Simulation summary

Na2BaSrB2O6 [Cm], +1% biaxial strain in the (100) plane
functional: r2SCAN meta-GGA
energy relative to the unstrained cell: 0.987 meV/atom
mean in-plane stress, positive in tension: 1.403 GPa

W8Nb [I4/mmm], +3% equibiaxial strain in (001)
functional: GFN1-xTB (tight binding)
energy relative to the unstrained cell: 38.12 meV/atom
mean in-plane stress, positive in tension: 11.62 GPa

ZrTaSTe3 [P3m1], -3% biaxial strain in the (0001) plane
functional: optB88-vdW
remark: doubtful
energy relative to the unstrained cell: 16.84 meV/atom

AgCuS [Cmcm], -2% biaxial strain in the (001) plane
functional: SevenNet-0 (machine-learned potential)
energy relative to the unstrained cell: 6.539 meV/atom
mean in-plane stress, positive in tension: -2.820 GPa